* α-Ga2O3 [R-3c], Mg on Ga's site, charge +1, no free-carrier scattering, 1e20 defects/cm³, averaged over directions: PBEsol (partly with r²SCAN force constants) + T-matrix and Boltzmann transport (remark: the same calculation in r2SCAN missed its lab check on dopants that give free carriers; the defect's scattering is probably a little low) phonon thermal conductivity kph at 300 K for a Casimir length of 20 nm 5.12 W m⁻¹ K⁻¹, phonon thermal conductivity kph at 300 K for a Casimir length of 100 nm 7.61 W m⁻¹ K⁻¹, phonon thermal conductivity kph at 300 K for a Casimir length of 1000 nm 11.0 W m⁻¹ K⁻¹
* cubic In2O3, substitutional Zn impurity at the In site, C2-symmetric In site, neutral, 1 unpaired electron, 1e20 defects/cm³: HSE06 (partly with r²SCAN force constants) + T-matrix and Boltzmann transport (remark: the same calculation in r2SCAN missed its lab check; leaves out scattering by the defect's spin or reorientation; the change in the bonds probably reaches beyond the atoms calculated) κ_lat at 300 K with the defects modeled as pure mass disorder 12.5 W m⁻¹ K⁻¹, phonon thermal conductivity at 300 K with defect-induced force-constant changes but no mass difference 10.2 W m⁻¹ K⁻¹
* Ge, substitutional S atom, charge +2, no free-carrier scattering, 1e20 defects/cm³: PBEsol (partly with r²SCAN force constants) + T-matrix and Boltzmann transport (remark: the same calculation in r2SCAN missed its lab check on dopants that give free carriers; from a small supercell, whose images affect the defect strongly; the host's gap nearly or wholly closes in this functional; the force constants are rough; sensitive to a small gap between the defect's levels) κ_lat at 300 K with the defects modeled as pure mass disorder 46.4 W m⁻¹ K⁻¹, phonon thermal conductivity at 300 K with defect-induced force-constant changes but no mass difference 40.2 W m⁻¹ K⁻¹
* zinc-blende BP [F-43m], H on P's site, charge -1, 1 unpaired electron, H relaxed off the site, no free-carrier scattering, 1e20 defects/cm³: r²SCAN + T-matrix and Boltzmann transport (remark: this method missed its lab check on dopants that give free carriers; leaves out scattering by the defect's spin or reorientation) κ_lat at 300 K with the defects modeled as pure mass disorder 328 W m⁻¹ K⁻¹, phonon thermal conductivity at 300 K with defect-induced force-constant changes but no mass difference 137 W m⁻¹ K⁻¹
* GaSb, substitutional Ta impurity at the Ga site, neutral, 2 unpaired electrons: r²SCAN + T-matrix and Boltzmann transport (remark: this method missed its lab check; leaves out scattering by the defect's spin or reorientation) 300 K lattice thermal conductivity at a defect density of 1E17 cm-3 36.2 W m⁻¹ K⁻¹, lattice thermal conductivity κL (300 K, 1e18 defects/cm³) 35.6 W m⁻¹ K⁻¹, κph (T = 300 K, n_def = 1 × 10¹⁹ cm⁻³) 31.3 W m⁻¹ K⁻¹, κ_latt(300 K) at a defect concentration of 1×10²⁰ cm⁻³ 18.8 W m⁻¹ K⁻¹, lattice thermal conductivity κL (300 K, 1e21 defects/cm³) 7.39 W m⁻¹ K⁻¹
* 4H-SiC [P63mc], interstitial N, 4H polytype, charge -1, no free-carrier scattering, 1e20 defects/cm³: r²SCAN + T-matrix and Boltzmann transport (remark: this method missed its lab check on dopants that give free carriers; the defect's scattering is probably a little low) κ_lat perpendicular to c at 300 K 195 W m⁻¹ K⁻¹, lattice contribution to the thermal conductivity in the c direction at 300 K 177 W m⁻¹ K⁻¹
* MgO, interstitial Zn, neutral, 1e20 defects/cm³: r²SCAN + T-matrix and Boltzmann transport (remark: this method missed its lab check) phonon thermal conductivity kph at 300 K for a Casimir length of 20 nm 13.1 W m⁻¹ K⁻¹, phonon thermal conductivity kph at 300 K for a Casimir length of 100 nm 18.3 W m⁻¹ K⁻¹, phonon thermal conductivity kph at 300 K for a Casimir length of 1000 nm 23.1 W m⁻¹ K⁻¹
* GaInO4Zn [R3m], substitutional Si impurity at the In site, ordered model, charge +1, no free-carrier scattering, 1e20 defects/cm³: r²SCAN + T-matrix and Boltzmann transport (remark: this method missed its lab check on dopants that give free carriers; the defect's scattering is probably a little low; the real, disordered material conducts heat much less well) lattice contribution to the thermal conductivity in the c direction at 300 K 15.9 W m⁻¹ K⁻¹
* monoclinic HfO2, substitutional P impurity at the O site, threefold O site, charge +1, P relaxed off the site, like an interstitial beside a vacancy, no free-carrier scattering, 1e20 defects/cm³, axes a < b < c: r²SCAN + T-matrix and Boltzmann transport (remark: this method missed its lab check on dopants that give free carriers; the defect's scattering is probably a little low; the host's anharmonic force constants fit less well than usual) κph (∥ a, 300 K) 10.3 W m⁻¹ K⁻¹, b-axis lattice thermal conductivity κ_lat at 300 K 11.1 W m⁻¹ K⁻¹, phonon thermal conductivity normal to the (001) plane at 300 K 8.87 W m⁻¹ K⁻¹
* β-Si3N4 [P63/m], P on Si's site, charge -3, P relaxed off the site, like an interstitial beside a vacancy, no free-carrier scattering, averaged over directions: PBEsol (partly with r²SCAN force constants) + T-matrix and Boltzmann transport (remark: the same calculation in r2SCAN missed its lab check on dopants that give free carriers; the defect's scattering is probably a little low; may not be converged in the phonon mesh; this method makes the pure crystal's conductivity far too high) 300 K lattice thermal conductivity at a defect density of 1E17 cm-3 162 W m⁻¹ K⁻¹, lattice thermal conductivity κL (300 K, 1e18 defects/cm³) 158 W m⁻¹ K⁻¹, κph (T = 300 K, n_def = 1 × 10¹⁹ cm⁻³) 130 W m⁻¹ K⁻¹, κ_latt(300 K) at a defect concentration of 1×10²⁰ cm⁻³ 67.2 W m⁻¹ K⁻¹, lattice thermal conductivity κL (300 K, 1e21 defects/cm³) 26.9 W m⁻¹ K⁻¹
* wurtzite GaN [P63mc], interstitial Al, charge +1, no free-carrier scattering, averaged over directions: r²SCAN + T-matrix and Boltzmann transport (remark: this method missed its lab check on dopants that give free carriers; the defect's scattering is probably a little low) 300 K lattice thermal conductivity at a defect density of 1E17 cm-3 239 W m⁻¹ K⁻¹, lattice thermal conductivity κL (300 K, 1e18 defects/cm³) 230 W m⁻¹ K⁻¹, κph (T = 300 K, n_def = 1 × 10¹⁹ cm⁻³) 184 W m⁻¹ K⁻¹, κ_latt(300 K) at a defect concentration of 1×10²⁰ cm⁻³ 85.0 W m⁻¹ K⁻¹, lattice thermal conductivity κL (300 K, 1e21 defects/cm³) 27.7 W m⁻¹ K⁻¹
* rutile O2Sn, substitutional Fe impurity at the Sn site, charge -1, 5 unpaired electrons, no free-carrier scattering, 1e20 defects/cm³, averaged over directions: HSE06 (partly with r²SCAN force constants) + T-matrix and Boltzmann transport (remark: the same calculation in r2SCAN missed its lab check on dopants that give free carriers; the defect's scattering is probably a little low; leaves out scattering by the defect's spin or reorientation) phonon thermal conductivity at 300 K with defect-induced force-constant changes but no mass difference 42.4 W m⁻¹ K⁻¹
* wurtzite InN [P63mc], As on N's site, neutral, 1e20 defects/cm³: PBEsol (partly with r²SCAN force constants) + T-matrix and Boltzmann transport (remark: the same calculation in r2SCAN missed its lab check; the host's gap nearly or wholly closes in this functional) κ_lat perpendicular to c at 300 K 51.8 W m⁻¹ K⁻¹, lattice contribution to the thermal conductivity in the c direction at 300 K 56.0 W m⁻¹ K⁻¹
* AlSb, substitutional Fe impurity at the Al site, charge -1, 4 unpaired electrons, no free-carrier scattering, 1e20 defects/cm³: r²SCAN + T-matrix and Boltzmann transport (remark: this method missed its lab check on dopants that give free carriers; leaves out scattering by the defect's spin or reorientation) κ_lat at 300 K with the defects modeled as pure mass disorder 54.4 W m⁻¹ K⁻¹
* OZn, interstitial Na, charge +1, no free-carrier scattering, 1e20 defects/cm³: r²SCAN + T-matrix and Boltzmann transport (remark: this method missed its lab check on dopants that give free carriers; the defect's scattering is probably a little low) κ_lat perpendicular to c at 300 K 32.3 W m⁻¹ K⁻¹, lattice contribution to the thermal conductivity in the c direction at 300 K 36.1 W m⁻¹ K⁻¹